Simulation summary

DFT (r2SCAN) gives La3Te4 in I-43d, No. 220 (+2% axial strain along [110] at fixed cross-section) a mean nearest-neighbour distance of 3.281 Å, a minimum first-shell distance around Te of 3.274 Å and a maximum distance from Te to its first-shell neighbors of 3.750 Å.
As measured, unstrained MoB (β, Cmcm) has a band gap of 0 eV (metallic, no gap). hybrid DFT (HSE06) predicts that beta-MoB ((100) biaxial strain, ε = -0.5%) has a calculated bandgap of 0.00 eV.